Simulation summary

rev-vdW-DF2 predicts that atomic N on the Al-terminated γ-TiAl(110) surface (indices of the four-atom cell, 1.5 N atoms/nm², most stable site) has a lowest of the three N normal-mode frequencies in a rigid host of 444 cm-1, a vibrational wavenumber of N in the frozen host (intermediate mode of three) of 468 cm-1 and a vibrational wavenumber of N in the frozen host (highest of its three modes) of 514 cm-1.

LDA gives Pca2₁ HfO2 with La on 9.38% and V on 9.38% of the cation sites (unstressed, a single quasi-random Hf26La3V3O64 supercell, uniform P reversal in which polar and spacer layers trade places) (remark: not checked against measurements; the polar phase is strongly distorted) an energy of the polarization-reversed state with respect to the starting state, for a fixed dopant arrangement of 5.7 meV per formula unit and a half of the polarisation reversal 2P_s along the c-axis of 48.1 μC/cm2.

r²SCAN+rVV10 predicts that a rearranged form of fluorinated α-Al2O3(1-102), with terminal F and bridging F, after adsorbing 4.9 HF per nm² (periodic surface cell, 1.22 nm² in area) (remark: a rebuilt layer, which a real surface needn't reach; from a provisional projection) has a mean ICOHP of the intact back bonds to F, O before the modification (lifted surface Al bonded to 3 F of the added atoms) of -5.11 eV and a mean ICOHP of the intact back bonds to F, O after the modification (lifted surface Al bonded to 3 F of the added atoms) of -5.48 eV.

r²SCAN-D4//ωB97X-D3(BJ) predicts that the gas-phase abstraction pathway from ReF6 + SiCl3 to ReF5 + SiCl3F (remark: the same calculation in ωB97M-V missed its lab check on transition metals' reaction enthalpies; strong spin-orbit coupling is left out) has a ΔH of reaction at 298 K of -210.9 kJ/mol.

CCSD(T)//ωB97X-D3(BJ) predicts that gaseous SbCl2(OiPr) (name: dichloro(isopropoxo)antimony) (remark: not checked against measurements) has a VIE of 10.49 eV, an AEA of 1.41 eV and a vertical detachment energy (VDE) of the anion of 3.26 eV.

DD-PBE0 on HSE06 geometries gives an aluminum–fluorine defect pair (Al_Si–F_C) in 4H-SiC (4H host, Si-sublattice h site and C-sublattice k site, +1 charge state, spin-1/2, near-Cs symmetry) (remark: this charge is never the stable one) a total spin population on the Al atoms of 0.02 electrons, a total spin population on the C atoms of 0.21 electrons, a total spin population on the F atoms of 0.12 electrons and a total spin population on the Si atoms of 0.65 electrons.

GGA-PBEsol predicts that an ordered substitutional alloy with Ag occupying 1/16 of the W sites in W (space group Im-3m, #229) (uncharged W15Ag ordered cell, symmetry Pm-3m, pulled along [100] under uniaxial stress) has a true stress σ at a tensile strain of 15% of 21.3 GPa and a true stress σ at a tensile strain of 17.5% of 20.0 GPa.

r²SCAN ΔSCF on HSE06 geometries predicts that a Si atom (bonded to 3 N at 1.64 to 1.69 Å; 2.1 Å from the defect's centre; 1.8 Å into the amorphous Si3N4 from the interface at the metal face (0001) of Al0.25Ga0.75N) at an N vacancy (charge +3; 1.2 Å into the amorphous Si3N4 from the interface at the metal face (0001) of Al0.25Ga0.75N) in a stack of Al0.25Ga0.75N/Si3N4 heterostructure formed on the polar surfaces of Al0.25Ga0.75N (remark: atoms' shifts narrowly missed their lab check; one small model of the interface; a final state kept from drawing electrons into an empty level; the frozen core made Si's shifts 12% too large in test molecules) has a Si 2p XPS peak shift toward higher binding energy from the average position inside the amorphous Si3N4 before the defect is introduced of 1.35 eV.